monoclinic KLaZrTiO6 [P2/m] (at 3 gigapascals) was studied in DFT-PBE, where its calculated direct gap Eg,dir equals 2.488 eV.

Within DFT-r2SCAN, trigonal Ti3Mo3Al2C4 [P3m1] (at 10 gigapascals) is found to have a volume strain εV of -4.360 %.